Computed values

AlB₂N₃ [Cm], 1.5 GPa by GLLB-SC -> electron effective mass 1.03 m0
Ir₆NbTi₅ [Immm] by vdW-DF-cx (remark: doubtful: it includes the strain energy of another functional's geometry) -> E_form -0.9 eV atom⁻¹
AlGaSbAs [Pmm2] by LC-ωPBE -> computed minimum direct energy gap 5.244 eV, median of the optical transition energies 8.737 eV
MgSnPbTe₃ [C2/m], C2 ordering, 57% unlike pairs by DFT-HSE06 (remark: doubtful: a label or description may not fit the structure that was computed) -> computed Eg 0.8 eV
BaZrAs2 [P63/mmc], +0.5% biaxial strain in the (10-10) plane by DFT-HSE06 -> computed Eg 0.0 eV
CsRbWO4 [I-4] by DFT-PBEsol -> B0 16 GPa
Mn₂NdBaO₅ [P4/mmm] by MACE-MPA-0 (machine-learned potential) -> volume 14 Å³/atom
Cl [Cmce], at 3 GPa by r²SCAN+D3(BJ) (remark: doubtful) -> electron effective mass 8.08 m0
H₄Pb₂CuO₄I₂ [P4mm] by GW (G₀W₀@r²SCAN) -> median of the optical transition energies 8.915 eV
Sr2SnGeP4 [I-4] by GLLB-SC -> hole effective mass (harmonic mean over directions) 0.405 m0
BiLa₂SbO₄Te₂ [Amm2] by DFT-r2SCAN -> E_form -2.1 eV atom⁻¹
BaLi2Si [P63/mmc] by LAK -> D(E) averaged from about 0.2 eV below to about 0.2 eV above EF 0.152 states/eV per atom
CoMo₄Ti₅ [P4/mmm] by MACE-MPA-0 (machine-learned potential) -> E_form -0.1 eV atom⁻¹
AcLi₃Sb₂ [P3̄m1] by DFT-PBEsol -> B0 42 GPa
ZrRh5 [Cmmm] by LAK -> D(E) averaged from about 0.2 eV below to about 0.2 eV above EF 1.031 states/eV per atom
Cu₂SiSe₄ [I4̄2m] by MACE-MPA-0 (machine-learned potential) -> volume 23 Å³/atom